DFT results

La4Bi2PS (space group Imma) | r²SCAN+rVV10 | number of electrons in occupied 5d states per La atom: 2.0 | number of electrons in occupied 4f states per La atom: 0.2 | DOS-weighted average of E − EF over occupied La 4f states: -1.82 eV | number of electrons in occupied 6s states per Bi atom: 1.5 | DOS-weighted average of E − EF over occupied Bi 6s states: -10.51 eV | number of electrons in occupied 6p states per Bi atom: 3.6
ScMn2Si2 (space group I4/mmm) | r²SCAN | Fermi-level DOS projected onto Sc 3d orbitals (per eV per Sc atom): 0.39 | Fermi-level DOS projected onto Mn 3d orbitals (per eV per Mn atom): 0.57 | Fermi-level DOS projected onto Si 3p orbitals (per eV per Si atom): 0.11
Zr6FeCu (space group I4/mmm) | r²SCAN | first-neighbor distance r(Zr–Cu): 2.81 angstrom | first-neighbor distance r(Zr–Fe): 2.81 angstrom | Zr–Zr nearest-neighbor distance: 3.14 angstrom
ZrCuP2 (space group P4/nmm) | r²SCAN (remark: metallic, and in good metals electrons carry most of the heat) | electronic heat conductivity λe at room temperature by the Wiedemann–Franz–Lorenz law: 26 W/(m K) | ratio of bulk modulus to shear modulus: 2.04 | longitudinal sound velocity: 6.24 km s⁻¹ | transverse elastic wave velocity vt: 3.40 km s⁻¹ | average speed of sound: 3.79 km s⁻¹ | Debye temperature (ΘD): 457 K | minimum lattice contribution to the thermal conductivity: 1.2 W/(m K)
BiCrSe3 (space group P2_1/m) | r²SCAN+rVV10 | elastic constant C46: 0.6 GPa
La4SnAsS2 (space group P2/m) | r²SCAN+rVV10 | free-carrier plasma frequency: 3.05 eV | rms band velocity at the Fermi level: 5.67 ×10⁵ m/s | ρ0λ product: 30.2 ×10⁻¹⁶ Ω m² | lowest Drude plasma frequency: 2.99 eV | maximum plasma energy ħω_p: 3.12 eV | electrical resistivity times electron mean free path (ρ·λ) for transport along the best axis: 30.0 ×10⁻¹⁶ Ω m²
MgRh2Sb (space group Fm-3m) | r²SCAN | net magnetization: 0.21 μ_B/atom
Y3Pd12Sb (space group P4/mmm) | r²SCAN | DOS at EF: 0.27 per eV per atom
AgHgCl4 (space group P2_1/c) | r²SCAN+rVV10 | electron effective mass along [010]: 1.2 m₀ | me* along c: 1.6 m₀
CH4O2N2 (space group P2_12_12_1) | HSE06 | calculated energy gap: 7.24 eV
Cs2PaPu2Se6 (space group C2/m) | r²SCAN+rVV10 | hole eff. mass (a direction): 20 m₀
Li3ErY2Te6 (space group C2/m) | HSE06 (remark: 4f levels left out) | calculated energy gap: 1.59 eV
MnPd6Ga3 (space group P21/m) | r²SCAN | formation enthalpy: -0.57 eV per atom
TlEuMo2O8 (space group P4/nnc) | r²SCAN | average Bader volume per Tl atom: 29.2 Å3 | average Bader volume per Eu atom: 14.7 Å3 | average Bader volume per Mo atom: 10.6 Å3 | average Bader volume per O atom: 15.1 Å3
zinc aluminum selenide (ZnAl2Se4) (space group P-42m) | r²SCAN | ab-plane hole mass: 0.69 m₀ | hole effective mass along the c axis: 2.3 m₀
CaGeBr (space group R-3m) | r²SCAN+rVV10 shifted to the HSE06 gap | RI at 589 nm (polarization ⊥ c): 3.72 | refractive index at 589 nm for light polarized along c: 2.76
CsNaSnBr4 (space group P2_1/m) | r²SCAN+rVV10 | Br 4p-band center vs. VBM (occupied states): -1.78 eV
KCoNp2S4 (space group Cmcm) | r²SCAN | formation enthalpy: -1.70 eV per atom
Co3(SeO3)3·H2O (space group P-1) | r²SCAN+U | average Bader volume per Co atom: 9.7 Å3 | average Bader volume per H atom: 1.6 Å3 | average Bader volume per Se atom: 17.4 Å3 | average Bader volume per O atom: 14.3 Å3
C13H15Cl2NO2 (space group P-1) | r²SCAN+rVV10 | average C Bader charge: 0.07 e | average H Bader charge: 0.26 e | average O Bader charge: -1.23 e | average N Bader charge: -1.37 e | average Cl Bader charge: -0.51 e
Co4ZnGe2 (space group R-3m) | r²SCAN | maximum ρλ over the transport axes: 14.2 ×10⁻¹⁶ Ω m²
Ta3Rh7 (space group C2/m) | r²SCAN | average Bader volume per Ta atom: 12.5 Å3 | average Bader volume per Rh atom: 15.7 Å3
(C6H8N2)(C6Br2F4) (space group P-1) | r²SCAN+rVV10 | Vzz at the N nucleus: -9.65 ×10²¹ V/m² | N quadrupolar asymmetry parameter ηQ: 0.42 | abs(CQ) for N: 4.77 MHz | highest NQR transition frequency for N: 4.08 MHz | Vzz at the Br nucleus: 86.4 ×10²¹ V/m² | Br quadrupolar asymmetry parameter ηQ: 0.10
CoRhS4 (space group P2_1/c) | r²SCAN | Fermi-level DOS projected onto Co 3d orbitals (per eV per Co atom): 0.16 | Fermi-level DOS projected onto Rh 4d orbitals (per eV per Rh atom): 0.53 | Fermi-level DOS projected onto S 3p orbitals (per eV per S atom): 0.14